{"formula": "bare a-Al2O3", "case": "surface O atom (bonded to 2 Al, and to B of the adsorbate; 0.2 Å above the adsorbate-free surface's top heavy atom; one of 2 alike) beside reacted BCl3 (split into BCl2 (on Al and O) and Cl (on Al)), adsorbed at an areal density of 0.90/nm²", "xc": "PBEsol ΔSCF on r2SCAN+rVV10 geometries", "remark": "its lab check passed, but had no case like this; one small patch, and a learned potential made the glass; other products may be lower", "binding energy E_b of the oxygen 1s level with respect to the vacuum level of the surface without adsorbates (calibrated to one measured line) [eV]": 538.11, "ΔE_B(O 1s) relative to the substrate line [eV]": 1.22}
{"formula": "initially clean buckled-dimer Si(100)-p(2×2) with 13.5 F atoms added per nm²", "case": "one impact of a neutral 50 eV Ar atom, incident along the normal, on a line that passes 1.99 Å from F 0.9 Å above the top and 1.23 Å from F 0.2 Å below the top, slab at 0 K", "xc": "r2SCAN+rVV10 on r2SCAN geometries", "remark": "not checked against measurements; a longer run might end differently; one trajectory, not a mean", "post-impact energy change, relaxed slab holding the Ar plus departed species at rest, referenced to the pristine slab plus free projectile [eV]": 6.53}